Nd3SbO7 [Cmcm, orthorhombic] by DFT (r2SCAN) → shear modulus G 83.3 GPa, Young's modulus E 213 GPa, Poisson's ratio 0.28, ρ_calc 6.88 g/cm³, B 157 GPa, universal anisotropic index 0.07
Ag4ZnGa7 [P-3m1, trigonal] by DFT (r2SCAN) → interband contribution to ε2 at 0.5 eV 159, interband contribution to ε2 at 0.75 eV 95, interband contribution to ε2 at 1 eV 57, interband contribution to ε2 at 1.25 eV 44, interband contribution to ε2 at 1.5 eV 28, interband contribution to ε2 at 2 eV 21